We ran PBEsol on r2SCAN+rVV10 geometries on an orthorhombic (Pca2_1) ZrO2(001) ferroelectric capacitor with W(110) electrodes at zero bias (8 cation planes thick, bcc W strained to fit the film, abrupt single-domain model, polarization counted from cubic fluorite, with 1/2 F added for each outermost cation at its top interface, at the bottom electrode) (remark: the same calculation in r2SCAN+rVV10 missed its lab check; includes any change in the interface's bonding) and found that its change in electron barrier height on polarisation reversal (pointing away from the electrode minus towards it) is -0.28 eV.
When a ferroelectric o-phase (Pca21) HfO2 (001) layer between two grounded Ti-terminated TiN (111) contacts (8 cation planes thick, rock-salt TiN strained to fit the film, abrupt single-domain model, polarization counted from cubic fluorite, with 1 O removed for each outermost cation at its top interface, at the bottom electrode) is calculated with RPBE on r2SCAN+rVV10 geometries (remark: the same calculation in r2SCAN+rVV10 missed its lab check; electrons in the film probably pin an interface's barrier; includes any change in the interface's bonding), the change in electron barrier height on polarisation reversal (pointing away from the electrode minus towards it) is -0.26 eV.
We ran PBEsol on r2SCAN+rVV10 geometries on the Pt(111)/w-AlN(0001)/Pt(111) capacitor in short circuit (8 cation planes thick, fcc Pt strained to fit the film, abrupt single-domain model, with 1/3 N removed for each outermost cation at its top interface, at the top electrode) (remark: the same calculation in r2SCAN+rVV10 missed its lab check; an electrode reconstructed; includes any change in the interface's bonding) and found that its change in electron barrier height on polarisation reversal (pointing away from the electrode minus towards it) is 1.34 eV.
When a shorted Hf0.5Zr0.5O2-based FeCAP (Pca21 phase, (001) orientation) with Ni(001) electrodes (thickness = 8 cation planes, ordered alloy configuration, misfit strain applied to the fcc Ni electrodes, abrupt interfaces and a single domain assumed, polarization w.r.t. nonpolar cubic fluorite) is calculated with r2SCAN+rVV10 (remark: this method missed its lab check; includes any change in the interface's bonding), the change in electron barrier height on polarisation reversal (pointing away from the electrode minus towards it) is -0.44 eV and the λ_eff is -0.033 angstrom.
When a shorted capacitor of polar (Pca21) ZrO2 (001) between Ti-ended TiN(111) electrodes (8 cation planes thick, rock-salt TiN strained to fit the film, abrupt single-domain model, polarization counted from cubic fluorite, with 1/2 O removed for each outermost cation at its top interface, at the top electrode) is calculated with RPBE on r2SCAN+rVV10 geometries (remark: the same calculation in r2SCAN+rVV10 missed its lab check; a band edge is near the Fermi level in r2SCAN+rVV10, so carriers may spill into the film; electrons in the film probably pin an interface's barrier; includes any change in the interface's bonding), the change in electron barrier height on polarisation reversal (pointing away from the electrode minus towards it) is 0.52 eV.
When a shorted capacitor of wurtzite AlN (0001) between Pd(001) electrodes (8 cation planes thick, fcc Pd strained to fit the film, abrupt single-domain model) is calculated with r2SCAN+rVV10 (remark: this method missed its lab check; includes any change in the interface's bonding), the change in electron barrier height on polarisation reversal (pointing away from the electrode minus towards it) is 0.47 eV and the λ_eff is 0.016 angstrom.
When a shorted capacitor of tetragonal (P4mm) PbZr0.5Ti0.5O3 (001) between Pd(001) electrodes (16 cation planes thick, ending in (Zr,Ti)O2 below and PbO above, ordered alloy, fcc Pd strained to fit the film, single domain, at the top electrode) is calculated with LDA on r2SCAN+rVV10 geometries (remark: the same calculation in r2SCAN+rVV10 missed its lab check; sensitive to the k-mesh; sensitive to spin; an interface reacted; includes any change in the interface's bonding), the change in electron barrier height on polarisation reversal (pointing away from the electrode minus towards it) is -0.24 eV.
When a shorted capacitor of tetragonal (P4mm) BaTiO3 (001) between Ru(0001) electrodes (11 cation planes thick, ending in BaO, hcp Ru strained to fit the film, single domain) is calculated with r2SCAN+rVV10 (remark: this method missed its lab check; an interface reacted; includes any change in the interface's bonding), the change in electron barrier height on polarisation reversal (pointing away from the electrode minus towards it) is -0.18 eV and the λ_eff is -0.022 angstrom.
We ran PBEsol on r2SCAN+rVV10 geometries on (0001)-oriented wurtzite Al0.86B0.14N between short-circuited vanadium-terminated VN(111) electrodes (single-domain film 8 cation planes thick, less abundant cation ordered in zigzag chains, VN in the rock-salt structure strained to match the film) (remark: the same calculation in r2SCAN+rVV10 missed its lab check; an interface reacted; sensitive to spin; includes any change in the interface's bonding) and found that its change in electron barrier height on polarisation reversal (pointing away from the electrode minus towards it) is -0.21 eV.
We ran PBEsol with a finer k-mesh on r2SCAN+rVV10 geometries on an orthorhombic (Pca2_1) Hf0.5Zr0.5O2(001) ferroelectric capacitor with Pd(110) electrodes at zero bias (thickness = 8 cation planes, ordered alloy configuration, misfit strain applied to the fcc Pd electrodes, abrupt interfaces and a single domain assumed, polarization w.r.t. nonpolar cubic fluorite) (remark: the same calculation in r2SCAN+rVV10 missed its lab check; an electrode reconstructed; includes any change in the interface's bonding) and found that its change in electron barrier height on polarisation reversal (pointing away from the electrode minus towards it) is -0.49 eV.
When the Rh(111)/w-Al0.86Sc0.14N(0001)/Rh(111) capacitor in short circuit (monodomain ferroelectric 8 cation layers thick, fcc Rh strained to be commensurate with it, less abundant cation ordered into zigzag chains, sharp interfaces) is calculated with LDA on r2SCAN+rVV10 geometries (remark: the same calculation in r2SCAN+rVV10 missed its lab check; includes any change in the interface's bonding), the change in electron barrier height on polarisation reversal (pointing away from the electrode minus towards it) is -0.09 eV.
When a short-circuited metal-ferroelectric-metal capacitor with (001)-oriented Pca21 Hf0.5Zr0.5O2 and RuAl(110) electrodes (8 cation planes thick, ordered alloy, CsCl-type RuAl strained to fit the film, abrupt single-domain model, polarization counted from cubic fluorite, with 1/2 H added for each outermost cation at its top interface, at the bottom electrode) is calculated with LDA on r2SCAN+rVV10 geometries (remark: the same calculation in r2SCAN+rVV10 missed its lab check; includes any change in the interface's bonding), the change in electron barrier height on polarisation reversal (pointing away from the electrode minus towards it) is -0.08 eV.